crystal & space group & case & theory & remark & result & measured \\
\hline
LaSnPt2 & P4/mmm, #123 & - & DFT-PBEsol & doubtful & ⟨v_F⟩ 6.522 10⁵ m/s & - \\
cubic perovskite rubidium trifluorocadmate & - & - & DFT-PBEsol & - & V/N 17 Å3/atom & - \\
CaCu5-type SrCu5 & - & - & vdW-DF-cx & doubtful: it includes the strain energy of another functional's geometry & formation energy -0.1 eV per atom & - \\
In3AlN4 & P3m1, #156 & - & WC & doubtful: it includes the strain energy of another functional's geometry & formation energy -0.4 eV per atom & - \\
HgSiCSe & - & sheet, +1.5% biaxial strain in its plane & DFT-PBE & - & average nearest-neighbor distance ⟨d_NN⟩ 2.098 Å; height difference Δz between the highest and lowest atoms 3.251 Å; shortest Hg–X distance (X in the first shell) 2.273 Å; longest Hg bond length in the first coordination shell 2.273 Å & - \\
Sc4AlN5 & R-3m & - & PET-MAD-S 1.6 (machine-learned potential) & - & single-crystal elastic constant C44 160.2 GPa; VRH Poisson's ratio 0.190; longitudinal acoustic velocity (polycrystalline average) 9.973 km/s; transverse wave speed c_T in a polycrystalline solid 6.170 km/s; elastic-constant Debye temperature T_D 920.8 K & - \\
Ir2Au2Ga3Sn3 & Pm, #6 & - & DFT-PBE & - & mean density of states in a window of roughly ±0.2 eV centred on E_F 0.277 states/eV per atom & - \\
Na2TiMoO6 & R3, #146 & under biaxial strain of -1.5% in the (0001) plane & PET-OMAD-S (machine-learned potential) & - & strain energy E_s 4.026 meV/atom; half-trace of the in-plane stress tensor (compression negative) -3.941 GPa & - \\
VS2 & R3m & - & PBE+D3(BJ) & - & mean density of states in a window of roughly ±0.2 eV centred on E_F 0.557 states/eV per atom; ⟨v_F⟩ 2.079 10⁵ m/s; spin polarization ratio near the Fermi energy -39.52 %; highest spin moment of any atom 0.699 μB; free-carrier plasma energy averaged over all directions 2.280 eV; intraband plasma energy for polarisation parallel to the basal plane 2.554 eV & - \\
LiBiTeO6 & Imma, #74 & under biaxial strain of +0.5% in the (001) plane & DFT-PBEsol & doubtful: the gap is so narrow that the bands may be inverted & electron band mass 0.38 mₑ & - \\
HgS (mercury(II) sulfide) & F-43m, #216 & using the HgSe cell parameters & DFT-PBEsol & - & longitudinal acoustic velocity (polycrystalline average) 2.821 km/s; transverse wave speed c_T in a polycrystalline solid 1.655 km/s; elastic-constant Debye temperature T_D 177.9 K & unstrained HgS (cinnabar, P3121): longitudinal speed of sound 2.4 km/s, transverse speed of sound 1.27 km/s; unstrained HgS (phase not stated): Debye temperature 152 K (calorimetric, extrapolated to 0 K) \\
Al8NAs4Sb3 & P3m1, #156 & - & DFT-PBE & - & theoretical band gap 0.0 eV & - \\
HfTi2MoN4 & P3m1, #156 & at a pressure of 1.5 GPa & DFT-PBE & - & mean density of states in a window of roughly ±0.2 eV centred on E_F 0.586 states/eV per atom & - \\
NdCoNi2B4 & Pm, #6 & - & DFT-PBE & - & V/N 11 Å3/atom & - \\
InGa3Sb4 & P-4m2, #115 & - & DFT-PBEsol & without LO-TO splitting & top zone-centre optical mode 215 cm⁻¹ & - \\
CdZn3S2Se2 & P3m1 & -3.6% biaxial strain in the (0001) plane, other dimensions held & Stillinger-Weber (force field) & - & strain energy E_s 33.63 meV/atom; half-trace of the in-plane stress tensor (compression negative) -7.436 GPa & - \\